When (0001) cleavage with Pt replacing Co atoms at the fracture plane in Co (P6_3/mmc, #194) (4.78 Pt per nm² or 1 per 4 primitive cells of the plane, neutral cell, cut between atomic planes 1.98 Å apart) is calculated with r2SCAN+rVV10 on rescaled PBEsol geometries (remark: the same calculation in PBEsol missed its lab check), the change in the relaxed work of separation per Pt atom (its segregation energy from the crystal to the new surface, negative if it embrittles) is -0.55 eV and the relative change in the relaxed work of separation (from the pure crystal's) is -8.3 %.